{"formula": "(Mg, Ti) co-doped layered hexagonal GaN with 8.33% Mg and 8.33% Ti on the cation sites, layers held flat", "case": "fully relaxed Ga₄₀Mg₄Ti₄N₄₈ supercell, one special quasi-random structure", "xc": "r2SCAN+rVV10", "mean atomic charge of Ga from Bader analysis [e]": 1.70, "mean atomic charge of Mg from Bader analysis [e]": 1.71, "mean atomic charge of Ti from Bader analysis [e]": 2.07, "mean atomic charge of N from Bader analysis [e]": -1.73}